Computed values

r2SCAN+U predicts that Co$_{4}$MgO$_{8}$ (C2/m) has a stiffness matrix element C$_{44}$ of 41.2 GPa, a stiffness matrix element C$_{55}$ of 36.6 GPa, a stiffness matrix element C$_{66}$ of 122 GPa, a stiffness matrix element C$_{15}$ of -2.6 GPa, a stiffness matrix element C$_{25}$ of -1.6 GPa and a stiffness matrix element C$_{35}$ of -1.3 GPa. r²SCAN predicts that Sr2La2MgRu3O12 (P1) has a stiffness matrix element C$_{44}$ of 73.4 GPa, a stiffness matrix element C$_{55}$ of 76.3 GPa, a stiffness matrix element C$_{66}$ of 89.7 GPa, a stiffness matrix element C$_{14}$ of -0.9 GPa, a stiffness matrix element C$_{15}$ of 6.9 GPa and a stiffness matrix element C$_{16}$ of 1.2 GPa. r²SCAN predicts that Er3Pd7P4 (C2/m) has a stiffness matrix element C$_{11}$ of 222 GPa, a stiffness matrix element C$_{12}$ of 111 GPa, a stiffness matrix element C$_{13}$ of 105 GPa, a stiffness matrix element C$_{22}$ of 206 GPa, a stiffness matrix element C$_{23}$ of 125 GPa and a stiffness matrix element C$_{33}$ of 223 GPa. r²SCAN predicts that Ga$_{4}$Au$_{2}$Mg$_{3}$ (C2/m) has a stiffness matrix element C$_{44}$ of 26.0 GPa, a stiffness matrix element C$_{55}$ of 34.3 GPa, a stiffness matrix element C$_{66}$ of 31.0 GPa, a stiffness matrix element C$_{15}$ of -12.4 GPa, a stiffness matrix element C$_{25}$ of -9.4 GPa and a stiffness matrix element C$_{35}$ of -15.4 GPa.